Calculated properties

* θ-tantalum nitride (P$\bar{6}$m2), Pt at the Ta position: DFT (PBEsol) (remark: not checked against measurements) algebraically smallest eigenvalue of P$_{ij}$, the elastic dipole tensor (positive if the crystal expands) 0.6 eV, intermediate principal elastic dipole component (sign convention: positive = expansive) 5.8 eV, elastic dipole tensor, max. principal value (> 0 for expansion) 5.8 eV
* monoclinic β polymorph of Ga$_{2}$O$_{3}$ (C2/m) with O-site F doping (site fraction 2.78%, dopant density 1.6×10²¹/cm³), periodically repeated neutral dopants, site with 3 Ga neighbors (1 tetrahedrally coordinated), r2SCAN lattice constants of the pristine host, site symmetry m, no SOC: HSE06 on r²SCAN geometries (remark: this method missed its lab check; another form is close in energy, and other methods may prefer it) Burstein–Moss shift of the undoped host at the same electron concentration in the rigid-band approximation 1.395 eV, m*$_{opt}$ (undoped host, rigid bands, same electron concentration) 0.466 m0, unscreened plasma frequency ħω_p (rigid-band model of the undoped host, same electron density) 2.17 eV
* the reaction Ru(C6H6)* → Ru(cyclo[CCHCHCHCHCH])* + H* on Al-terminated RuAl(100): rev-vdW-DF2 (remark: this method puts whole depositions too far uphill) ΔE$_{rxn}$ (species adsorbed separately) 1.01 eV
* F adsorbed on clean diamond C(100)-2×1 with unbuckled dimers, 4.0 atoms/nm², 1.01 nm² slab cell: r²SCAN+rVV10 (remark: r2SCAN+rVV10's magnetism here may be an artefact) back-bond scission count per cell 0.0